Calculated properties

Calculations on the gas-phase dissociation NiCl2(thf)⁻ → NiCl2⁻ + THF (thf: tetrahydrofuran) with ωB97M-V//ωB97X-D3(BJ) (remark: not checked against measurements) yield a dissociation energy at 0 K of 0.17 eV.
Calculations on Ge on B's site beside a vacancy of N in free-standing monolayer h-BN with rev-vdW-DF2 (remark: not checked against measurements) yield a binding energy (positive if they attract) (between neutral defects) of 4.43 eV.
Calculations on an O atom (neighbours Ga at 1.86 Å (which has 4 O), Ga at 1.88 Å (4 O), Zn at 2.05 Å (5 O)) in amorphous form of InGaZnO₄ (undefected host, quenched structure no. 1, broadening width 1 eV, energies corrected to reproduce the experimental peak in ZnO) with r2SCAN with half a core hole (remark: not checked against measurements; a learned potential made the glass) yield a peak cross-section of the O K-edge absorption (1st of 3 peaks) of 1.04 Mb, a peak cross-section of the O K-edge absorption (2nd of 3 peaks) of 0.96 Mb and a peak cross-section of the O K-edge absorption (3rd of 3 peaks) of 0.87 Mb.
With HSE06, we obtain for Tc on Mg's site in MgO (Fm-3m) (in its lowest form at each charge) (remark: not checked against measurements) a transition level above valence band (+2/+1) of 2.93 eV, a pressure coefficient of the transition level's height above the valence band (+2/+1) of -14 meV/GPa and a pressure coefficient of the transition level's depth below the conduction band (+2/+1) of 79 meV/GPa.
Calculations on an N atom (in C6H18N3Zr; bonded to 2 C and Zr, and to Zr of the surface; one of 2 alike) of the adsorbed product of the step O-H* + Zr(NMe2)4 → O-Zr(NMe2)3* + HNMe2 on hydroxylated m-ZrO₂(-111) slab with 4.5 bridge-bonded OH per nm² of surface (surface coverage 0.75 nm⁻²) with r2SCAN ΔSCF on r2SCAN+rVV10 geometries (remark: its lab check passed, but had no case like this; the product may have lower forms) yield a core-level N 1s binding energy (from the vacuum level of the adsorbate-free surface, calibrated to one measured line) of 402.61 eV.
With a collision-limit estimate on PBE0-D3(BJ) with Lindemann falloff, we obtain for the gas-phase reaction Al(N(CH3)2)Cl2 → AlCl2 + N(CH3)2 (remark: not checked against measurements) a log10 of an upper bound on the rate constant in s⁻¹ (300 °C, in 100 Pa of N2) of -13.8.
With LC-ωPBE-D3(BJ)/SMD//B3LYP-D4, we obtain for aqueous Si-H hydrolysis of the SiGe model cluster Si(GeH₃)(OH)₂-H by H2O (associative route in pure H₂O, 3 explicit waters in addition to the reactants) (remark: this method missed its lab check; in ωB97M-V/SMD it lies below a neighboring minimum, so is no barrier from that side) a Gibbs energy of the first transition state relative to the separated reactants (Si-O forms and 2 H transfers, 25 °C) of 87.7 kJ/mol.
Calculations on dissociation of adsorbed CoH(PF₃)₂ into Co(PF₃)₂* and H* on Si-terminated CoSi₂(111) with optB88-vdW//rev-vdW-DF2 (remark: this method puts whole depositions too far uphill) yield a reaction energy (each species adsorbed separately) of -0.35 eV.
With r2SCAN ΔSCF, we obtain for an O atom (of a hydroxyl; neighbours Zn at 2.05 Å (which has 5 O), In at 2.16 Å (6 O), In at 2.63 Å (6 O); H at 0.975 Å; 0.97 Å from the defect) at interstitial H (charge +1; as a hydroxyl; nearest metals Zn at 2.4 Å, Ga at 2.5 Å, In at 2.6 Å, In at 2.9 Å and Ga at 3.0 Å) in amorphous In-Ga-Zn-O (In:Ga:Zn = 3:2:1) (remark: a learned potential made the glass; without the cell's charged background, about 0.2 eV higher per unit of positive charge) a core-level O 1s binding-energy shift (relative to its element's mean in the defect-free film) of 1.18 eV.
Calculations on the gas-phase reaction Co(CO)3(NO) → Co(CO)2(NO) + CO with a collision-limit estimate on PBE0-D3(BJ) with Lindemann falloff (remark: not checked against measurements) yield a log10 of an upper bound on the rate constant in s⁻¹ (300 °C, in 100 Pa of N2) of 3.2.
Calculations on the dissociation of adsorbed NH₂ into adsorbed NH and H on Co(0001) with rev-vdW-DF2 (remark: not checked against measurements) yield a reaction energy (each species adsorbed separately) of -0.47 eV.
Calculations on the reaction Al(CH3CH(CH2)CH3)3Cl* + Cu* → Al(CH3CH(CH2)CH3)2Cl* + Cu(CH3CH(CH2)CH3)* on Al-terminated θ-CuAl2(001) with harmonic transition-state theory on r2SCAN+rVV10//rev-vdW-DF2 (remark: the same calculation in rev-vdW-DF2 missed its lab check on barriers; the saddle is only one stage's, and another may be higher; DFT didn't follow the whole path; the saddle is mainly another motion than the bond's breaking) yield a log10 of the backward rate constant in s⁻¹ (300 °C, per site at unit coverages) of 5.2.
Calculations on the dissociation of adsorbed BHCl into adsorbed BCl and H on Ni(111) with rev-vdW-DF2 (remark: this method missed its lab check) yield an activation barrier from the adsorbed reactant of 0.06 eV.
Calculations on the dissociation of adsorbed Al(CH₂CHCH₂)Cl₂ into adsorbed Al(CH₂CHCH₂)Cl and Cl on the Al/Ni-terminated NiAl(110) surface with optB88-vdW//rev-vdW-DF2 (remark: this method puts whole depositions too far uphill) yield a reaction energy (each species adsorbed separately) of 0.40 eV.
Calculations on tricarbonyl(cycloheptatriene)molybdenum adsorbed on a full inhibitor layer of (dimethylamino)trimethylsilane (bound by SiMe3(NMe2) → SiC5H14N* + ½ H2; 2.0 per nm²), less one molecule per cell, on Mo(110) (clean surface) (cell footprint 1.54 nm², gas pressure set to 10 Pa) with transition-state theory on rev-vdW-DF2//r2SCAN+rVV10 (remark: not checked against measurements; the adsorbed molecule has taken so much charge that it has all but reacted; with estimated vibrations) yield a log10 of the equilibrium fractional coverage by the intact molecule, ignoring reactions (250 °C) of 0.0.
With harmonic transition-state theory on rev-vdW-DF2, we obtain for SiH₃Cl* → SiH₂Cl* + H* on the Mo/Si-terminated (110) surface of tetragonal MoSi₂ (remark: this method missed its lab check on barriers; it probably has a faster way to split) a log10 of the forward rate constant in s⁻¹ (200 °C) of 11.9, a log10 of the forward rate constant in s⁻¹ (300 °C) of 12.1, a log10 of the forward rate constant in s⁻¹ (400 °C) of 12.2, a log10 of the backward rate constant in s⁻¹ (300 °C, per site at unit coverages) of 12.3 and a log10 of the reaction probability per collision from the gas (300 °C) of 0.0.
Calculations on a Pca2_1 HfO₂ (110) slab in vacuum (12 cation layers) (polar axis ∥ c, adsorbate-free) with one-shot HSE06 on r2SCAN+rVV10 orbitals and geometries (remark: not checked against measurements; the k-mesh can miss a band edge) yield an ionisation energy (mean of both faces) of 6.60 eV, an electron affinity (mean of both faces) of 1.38 eV and a computed band gap (counting any surface states) of 5.22 eV.
Calculations on La in place of Hf in a stack of (001) monoclinic HfO₂ between (111) TiN electrodes (distance 2.7 Å to the electrode's outermost atomic plane, interface 1, bonds to 6 O, 6.3×10¹³ cm⁻²) with PBEsol (remark: one site in one model; the oxide holds a little charge at the Fermi level; only its sign was checked against measurements) yield a shift of the electron barrier (positive if the effective work function rises) of 0.19 eV.
With rev-vdW-DF2, we obtain for the reaction Si3H8* → SiH3SiH2* + SiH3* on Co/Si-terminated CoSi(100) (remark: this method missed its lab check; an adsorbate has partly split; it probably has a faster way to split) an activation barrier from the adsorbed reactant of 0.40 eV.
Calculations on the reaction [C6H5N]H* + SiH3(NiPr2) → [C6H5N]SiH3* + HNiPr2 (SiH3(NiPr2) = (diisopropylamino)silane) at a full inhibitor layer of aniline (bound by aniline → C6H6N* + ½ H2; 5.4 per nm²), less one molecule per cell, on bare Cu(111) (1.48 nm² cell) with rev-vdW-DF2//r2SCAN+rVV10 (remark: not checked against measurements; a higher saddle may lie on the way; an unconfirmed saddle; other bonds change too) yield a transition-state energy (relative to the separated reactants) of 1.49 eV and an activation barrier (from the adsorbed state) of 1.86 eV.
Calculations on Hf replacing Ga, plus added H, near the interface of an amorphous HfO₂ layer on amorphous InGaZnO₄ (z = 2.9 Å into amorphous InGaZnO₄, with z = 0 at interface 1) with r²SCAN (remark: one site in one model; shallow levels aren't counted) yield a stable charge across the gap of amorphous InGaZnO4 of 2 e.
With binary-encounter-Bethe (BEB) theory on Hartree-Fock orbitals with an ωB97M-V threshold, we obtain for gaseous AsOCl3 (name: trichlorooxoarsenic) (remark: not checked against measurements) a total electron-impact ionization cross section at 12 eV of 0.104 Å², a total electron-impact ionization cross section at 15 eV of 0.924 Å², a total electron-impact ionization cross section at 20 eV of 3.77 Å², a total electron-impact ionization cross section at 30 eV of 8.03 Å², a total electron-impact ionization cross section at 50 eV of 11.8 Å² and a total electron-impact ionization cross section at 70 eV of 12.7 Å².
Calculations on one Sn atom filling a monovacancy 4.6 Å beneath the Ta(110) surface with BEEF-vdW on rescaled rev-vdW-DF2 geometries (remark: the same calculation in rev-vdW-DF2 missed its lab check on pure metals) yield a substitution energy (Sn taken from solid α-Sn, Ta returned to solid Ta) of -0.06 eV.
Calculations on an H atom (of a hydroxyl; nearest O at 0.973 and 2.33 Å; its O has Zn at 1.98 Å (which has 4 O), Zn at 2.12 Å (4 O), In at 2.57 Å (6 O)) at interstitial H (charge -1; as a hydroxyl; nearest metals Zn at 2.5 Å, Zn at 2.5 Å, Zn at 2.7 Å, In at 2.9 Å and Zn at 3.1 Å) in amorphous In-Zn oxide (In:Zn = 1:2) with r²SCAN (remark: such values missed their lab check, which had only other elements; a learned potential made the glass; it may ionize in a larger cell; metals trap two of the electrons, and in HSE06 such forms are almost never as stable as charge +1; includes a lasting rearrangement of the glass) yield a quadrupole coupling C_Q of ²H of 0.281 MHz and a field-gradient asymmetry η of 0.03.
Calculations on Co adatom on a free-standing GaSe monolayer containing a single top-layer Se vacancy with RPBE on r2SCAN+rVV10 geometries (remark: not checked against measurements; leaving the opening costs more) yield a barrier to pass through the sheet from its deepest site of 2.59 eV.
With DD-RSH-CAM, we obtain for a Ge substitutional on Se in 2H-MoSe₂ an emission width at 300 K (electron capture at charge 0) of 0.19 eV.
Calculations on Ti on Si's site next to a vacancy of C in 4H-SiC (P63mc) (on the hexagonal site of C and the quasi-cubic site of Si, net spin 1 μB at charge -1 and 0 μB at charge -2) with DD-r2SCAN (remark: such values missed their lab check) yield a vertical emission energy if radiative (electron capture at charge -1) of 0.46 eV, a vertical photoionization energy (electron release from charge -2) of 1.34 eV, a vertical emission energy if radiative (hole capture at charge -2) of 2.16 eV and a vertical photoionization energy (hole release from charge -1) of 3.04 eV.
With r2SCAN+rVV10, we obtain for a 5-atom Au cluster on TiN(111), with a full layer of NH in the places of the next N (lowest flat-lying form) (remark: an idealized termination) a shortest Au-Au distance within the cluster of 2.58 Å, a shortest distance to a surface H atom of 2.47 Å, a net Bader charge on the cluster of -0.64 e, a net Hirshfeld spin moment on the cluster of 0.0 μB and an adhesion energy against the free cluster frozen in this shape (positive if bound) of 2.74 eV.
Calculations on the reaction Ru(dmbd)* → Ru(CH3C(CH)C(CH2)CH3)* + H* on Ru/Si-terminated CsCl-type RuSi(110) (dmbd: 2,3-dimethylbutadiene) with harmonic transition-state theory on RPBE//rev-vdW-DF2 yield a log10 of the forward rate constant in s⁻¹ (200 °C) of 1.1, a log10 of the forward rate constant in s⁻¹ (300 °C) of 3.2, a log10 of the forward rate constant in s⁻¹ (400 °C) of 4.6 and a log10 of the backward rate constant in s⁻¹ (300 °C, per site at unit coverages) of 8.7.
With scalar-relativistic CCSD(T), we obtain for a neutral La atom interacting with a neutral Ta atom in vacuum (lowest electronic state found, head-on collision, vs. center-of-mass energy) (remark: not checked against measurements; lacks spin-orbit coupling, which matters here) a distance of closest approach (at 1 eV) of 1.948 Å, a distance of closest approach (at 3 eV) of 1.873 Å, a distance of closest approach (at 10 eV) of 1.720 Å, a distance of closest approach (at 30 eV) of 1.520 Å, a distance of closest approach (at 100 eV) of 1.255 Å and a distance of closest approach (at 300 eV) of 1.006 Å.
With HSE06, we obtain for an As atom (bonded to 4 Al at 2.46 Å; 7.8 Å into the AlAs from the interface) in a stack of fully strained AlAs epilayer on GaAs(001) (remark: one small model of the interface) an intrinsic-atomic-orbital (IAO) charge of As (ground state) of -0.33 e.
With r²SCAN, we obtain for an In atom (bonded to 6 O; 3.63 Å from the defect) at interstitial H (charge -1; as H on metal; nearest metals Zn at 1.6 Å, Zn at 1.8 Å, In at 2.6 Å, In at 2.8 Å and Zn at 3.2 Å) in amorphous In-Zn oxide (In:Zn = 1:1) (remark: not checked against measurements; a learned potential made the glass; usually not the lowest form at this charge; includes a lasting rearrangement of the glass; without the cell's charged background, about 0.2 eV higher per unit of positive charge; with the core hole its sign may differ) an initial-state In 1s binding-energy shift (relative to its element's mean in the defect-free film) of -0.07 eV and an initial-state In 1s binding-energy shift (relative to the same atom without the defect) of 0.23 eV.